First-principles data

formula	theory	relative energy vs. the R3m polymorph [meV atom⁻¹]
β-SiC	PBE	0.35